Calculated properties

crystal & space group & system & method & remark & formation enthalpy [eV] \\
\hline
Pb$_4$Cd$_3$SnSe$_8$ & Pm & neutral antisite Sn on the Pb sublattice (Sn$_\text{Pb}$) (site 1 of 4), 32-atom supercell, referenced to the pure elements & r²SCAN+rVV10 & doubtful: it includes the strain energy of another functional's geometry & 0.53 \\
AuAg & P$\bar{3}$m1 & neutral antisite Au on the Ag sublattice (Au$_\text{Ag}$), gold-rich, 36 atoms/cell & HSE06 & doubtful: it includes the strain energy of another functional's geometry & -0.11 \\